Simulation summary

* amorphous InGaZnO4 with 6.9 OH per nm², surface Ga atom (bonded to 5 O; 4.4 Å below the adsorbate-free surface's top heavy atom) beside intact adsorbed Si2Cl6, coverage 0.86 per nm²: r2SCAN on r2SCAN+rVV10 geometries (remark: one small patch, and a learned potential made the glass; the surface is metastable, as it has a lower form; at best metastable, as a reacted form is lower; a bond of the surface opens) Bader charge of Ga (ground state) 1.92 e, Bader charge of Ga (with the core hole, counting its charge) 2.31 e
* zincite (ZnO), Sn_Zn–H_i pair, charge +1, Cs symmetry, local vibrational mode: the highest of 4, mainly a stretch of O-H: r²SCAN anharmonic fundamental wavenumber (along this mode alone) 3357 cm-1, anharmonic first-overtone wavenumber 6512 cm-1, anharmonic fundamental wavenumber (with D in place of H) 2478 cm-1, anharmonic H/D wavenumber ratio 1.355, anharmonic change of the wavenumber (from the harmonic one) -5.4 %
* fcc Ir(111) / 7 atomic planes of Ta-terminated WC-type TaN(0001) / fcc Ir(111) junction, listed from the bottom up, matched at 16:13:16 surface cells, strained by up to 1.8%, each crystal's close-packed rows turned from the last one's by 14° then 14°, the two leads twinned: r²SCAN (remark: an idealized interface) interlayer spacing (between the lower Ir and the TaN) 2.28 Å, shortest Ir-N distance (between the lower Ir and the TaN) 3.65 Å, shortest Ir-Ta distance (between the lower Ir and the TaN) 2.51 Å
* gas-phase silyl group transfer between WF6 and SiH2Cl2 producing W(SiHCl2)F5 and HF: PBE0-D3(BJ)//ωB97X-D3(BJ) (remark: not checked against measurements) activation enthalpy at 298 K (from separated reactants, singlet path) 199.8 kJ/mol
* SiO adsorbed on Ru(10-15): detailed balance with unit sticking on optB88-vdW//rev-vdW-DF2 (remark: the same calculation in rev-vdW-DF2 missed its lab check on binding energies) log10 of the desorption rate constant in s⁻¹ (200 °C) -25.3, log10 of the desorption rate constant in s⁻¹ (300 °C) -18.0, log10 of the desorption rate constant in s⁻¹ (400 °C) -12.9
* the reaction HCl* + O* → OH* + Cl* on Si-terminated TaSi2(10-12): r2SCAN+rVV10//rev-vdW-DF2 (remark: not checked against measurements; the surface itself rearranges) reaction energy (each species adsorbed separately) -0.97 eV
* SiMe3(NHSiMe3) adsorbed on TiN(111), with a full layer of O in the places of the next N, coverage 0.68 per nm², intact: vdW-DF2 (remark: an idealized termination; a bond of the surface opens) shortest bond from adsorbate N to surface Ti 2.21 Å
* amorphous mixed oxide of indium, gallium and zinc in the atomic proportions 2:1:2, O atom (bonded to 2 In and 2 Ga; 3.18 Å from the defect) at interstitial H (charge -1; as a hydroxyl; nearest metals Zn at 2.4 Å, Ga at 2.5 Å, Ga at 2.6 Å, In at 2.8 Å and Ga at 2.8 Å): r²SCAN (remark: not checked against measurements; a learned potential made the glass; the structure isn't a minimum in HSE06; it may ionize in a larger cell; metals trap two of the electrons, and in HSE06 such forms are almost never as stable as charge +1; includes a lasting rearrangement of the glass; without the cell's charged background, about 0.2 eV higher per unit of positive charge; with the core hole its sign may differ) initial-state O 1s binding-energy shift (relative to its element's mean in the defect-free film) -0.30 eV, initial-state O 1s binding-energy shift (relative to the same atom without the defect) 0.18 eV
* amorphous mixed oxide of indium, gallium and zinc in the atomic proportions 1:2:1, O atom (bonded to 3 Ga and 1 Zn at 1.91 to 2.15 Å), defect-free, quenched sample 4: r²SCAN (remark: such values missed their lab check; a learned potential made the glass) quadrupole coupling C_Q of ¹⁷O -3.17 MHz, field-gradient asymmetry η 0.25
* bare Ir(111), N atom (in NH2; bonded to 2 H, and to 2 Ir of the surface) of the adsorbed product of the step NH3 → NH2* + H* (NH3 dissociates at a bond to H), coverage 0.98 per nm²: PBEsol ΔSCF on r2SCAN+rVV10 geometries (remark: not checked against measurements; the product may have lower forms) core-level N 1s binding-energy shift (relative to N bonded to 3 H in gaseous NH3, after adding the adsorbate-free surface's work function) -1.34 eV
* diamond cubic Si (space group Fd-3m), interstitial Mn, charge +2, spin 5/2, about Td symmetry, nucleus: Mn with 10 Si at 2.48 to 2.77 Å, part of the defect and with the most spin: DD-PBE0 on HSE06 geometries (remark: transition-metal guests' couplings missed their lab check; the orbital term is left out, and may be large) isotropic ⁵⁵Mn hyperfine coupling a -78.5 MHz, axial ⁵⁵Mn hyperfine coupling b (A∥ = a + 2b) 0.00 MHz
* the gas-phase dissociative ionization e⁻ + GeMeF → GeMe⁺ + F + 2 e⁻: CCSD(T)//ωB97X-D3(BJ) (remark: not checked against measurements) thermochemical threshold energy at 0 K 12.47 eV
* an isolated pair of neutral Nb and Cd atoms, lowest electronic state found: scalar-relativistic r2SCAN energy of the next electron configuration found above the lowest (2.4 Å apart) 0.15 eV, energy of the next electron configuration found above the lowest (2.6 Å apart) 0.04 eV
* appearance of Cl⁺ from gaseous AlF2Cl under electron impact (co-products: AlF2 + 2 e⁻): B2GP-PLYP-D3(BJ)//ωB97X-D3(BJ) (remark: not checked against measurements) thermochemical threshold energy at 0 K 17.80 eV
* boron-doped AlN, hexagonal BN-like polymorph with planarity enforced, 4.17% cation-site doping, clamped to the wurtzite phase's (0001) plane at +3% biaxial strain, one quasi-random Al46B2N48 cell: r2SCAN+rVV10 (remark: not checked against measurements) energy relative to the wurtzite film 232.9 meV per formula unit
* hydroxylated (-111) face of monoclinic-phase HfO2 bearing 2.3 terminal and 2.3 bridging OH groups per square nanometer, Hf atom (in C9H17HfN2; bonded to 2 N and 5 C, and to 2 O of the surface) of the adsorbed product of the step O-H* + HfCp(NMe2)3 → O-Hf(C5H5)(NMe2)2* + HNMe2, coverage 0.76 per nm²: HSE06 ΔSCF on r2SCAN+rVV10 geometries (remark: not checked against measurements; the product may have lower forms; less sure for a transition metal in a compound) core-level Hf 4f7/2 binding-energy shift (relative to Hf bonded to 3 N and 5 C in gaseous HfCp(NMe2)3) 0.62 eV
* S–Y pair (neutral atoms, isolated), lowest electronic state found: scalar-relativistic r2SCAN highest occupied orbital energy (0.2 Å apart) -2.74 eV, highest occupied orbital energy (0.25 Å apart) -2.75 eV, highest occupied orbital energy (0.3 Å apart) -2.64 eV, highest occupied orbital energy (0.35 Å apart) -2.57 eV, highest occupied orbital energy (0.4 Å apart) -2.56 eV, highest occupied orbital energy (0.45 Å apart) -4.64 eV
* amorphous In-Ga-Zn oxide (In:Ga:Zn = 4:2:3), O atom (bonded to 2 In, 1 Ga and 1 Zn; 2.92 Å from the defect) at an O vacancy holding one H (charge +1; as H on metal; the missing O was bonded to 1 In, 1 Ga and 1 Zn; nearest metals Ga at 1.9 Å, Zn at 2.3 Å, In at 2.6 Å, Zn at 3.0 Å and In at 3.5 Å): r²SCAN (remark: such values missed their lab check; a learned potential made the glass; the sign means little, as η is near 1) quadrupole coupling C_Q of ¹⁷O -1.82 MHz, field-gradient asymmetry η 0.97
* trigonal Te (space group P3121), interstitial H: r2SCAN+rVV10 Bader charge of the H atom (defect charge +1) -0.15 e, Bader charge of the H atom (defect charge -1) -0.10 e
* surface-bound RuCl4 on aluminum-terminated RuAl(100): detailed balance with unit sticking on optB88-vdW//rev-vdW-DF2 (remark: the same calculation in rev-vdW-DF2 missed its lab check on binding energies) log10 of the desorption rate constant in s⁻¹ (200 °C) -55.0, log10 of the desorption rate constant in s⁻¹ (300 °C) -42.3, log10 of the desorption rate constant in s⁻¹ (400 °C) -33.4
* 3C-SiC (F-43m) containing 3.0×10²¹ cm⁻³ of substitutional Ge_C (6.25% of the C sublattice), periodic array of neutral dopants, at the undoped r2SCAN lattice, no spin-orbit coupling: HSE06 on r2SCAN geometries (remark: not checked against measurements) mean energy of the Ge p level in the valence band (above the valence band edge) -0.57 eV, bottom of the Ge p level in the valence band (above the valence band edge) -0.64 eV, top of the Ge p level in the valence band (above the valence band edge) -0.45 eV, filling of the Ge p level in the valence band 100 %, share on Ge of the Ge p level in the valence band 29 %
* the sublimation 1/2 Zn2(C5Me5)2(s) → ZnC10H15(g), molecular crystal, space group P-1, 2 formula units per primitive cell: PBE0-D4//rev-vdW-DF2 (remark: the same calculation in rev-vdW-DF2 missed its lab check on differences between like compounds) static sublimation energy (no vibrations) 206.7 kJ/mol, sublimation enthalpy at 298 K 201.0 kJ/mol
* decomposition of chemisorbed or physisorbed SiH2Cl to surface-bound SiH2 and Cl on Ni/Si-terminated NiSi(111): r2SCAN+rVV10//rev-vdW-DF2 (remark: not checked against measurements) reaction energy (each species adsorbed separately) -0.61 eV
* gaseous AlCl, 10 Pa in 100 Pa of N2: unimolecular rate theory on PBE0-D3(BJ) (remark: the same calculation in ωB97M-V missed its lab check on main-group rates) log10 of an upper bound on the total one-step unimolecular decomposition rate in s⁻¹ (100 °C) -62.1, log10 of an upper bound on the total one-step unimolecular decomposition rate in s⁻¹ (200 °C) -47.6, log10 of an upper bound on the total one-step unimolecular decomposition rate in s⁻¹ (300 °C) -38.1, log10 of an upper bound on the total one-step unimolecular decomposition rate in s⁻¹ (400 °C) -31.4